DFT results

PBEsol ΔSCF on r2SCAN+rVV10 geometries predicts that a surface Al atom (bonded to 5 O, and to Br of the adsorbate; 0.1 Å below the adsorbate-free surface's top heavy atom) beside reacted HBr (split into Br (on Al) and H (on O)) on pristine α-Al2O3(1-102) (coverage 0.82 per nm²) (remark: its lab check passed, but had no case like this; its calibration, in a metal, may not carry over; other products may be lower) has a BE(Al 2p3/2) relative to E_vac of the surface prior to adsorption (single-line experimental calibration) of 78.99 eV.
r2SCAN ΔSCF on r2SCAN+rVV10 geometries predicts that a surface Al atom (bonded to 9 Al, and to B of the adsorbate; 0.1 Å above the adsorbate-free surface's top heavy atom) beside the adsorbed product of the step BH3 → BH2* + H* on uncovered (111) face of aluminum (coverage 0.91 per nm²) (remark: its lab check passed, but had no case like this; the product may have lower forms) has an Al 2p3/2 binding energy (referenced to the Fermi level, calibrated to one measured line) of 72.45 eV, a ΔE_B(Al 2p3/2) relative to the substrate line of -0.20 eV, an initial-state Al 2p3/2 chemical shift referenced to the substrate signal of -0.26 eV and an Al 2p3/2 core-level shift from the substrate line (final-state part only) of 0.06 eV.